{"compound": "HfZrO4", "space_group": "Pc", "system": "yttrium dopant on a zirconium site (Y_Zr), polar orthorhombic phase, Hf and Zr in alternate (001) planes, charge +1, spin 1, about C1 symmetry, nucleus: Zr with 7 O at 2.08 to 2.19 Å, 2.13 Å from the atom with the most spin", "method": "PBEsol on HSE06 geometries", "remark": "a lower, rearranged state exists", "⁹¹Zr quadrupole coupling constant C_Q [MHz]": 8.50, "net spin within the atom's Voronoi cell [electrons]": -0.017}
{"compound": "monoclinic ZrO2", "space_group": "P2_1/c", "system": "strontium–vacancy defect pair (Sr_Zr–V_O), charge +1, spin 1/2, on the O site with 3 Zr at a mean 2.09 Å, about C1 symmetry, nucleus: Zr with 7 O at 2.03 to 2.26 Å, 2.17 Å from the atom with the most spin", "method": "r2SCAN on HSE06 geometries", "remark": "this charge is never the stable one", "⁹¹Zr quadrupole coupling constant C_Q [MHz]": 14.5, "net spin within the atom's Voronoi cell [electrons]": -0.007}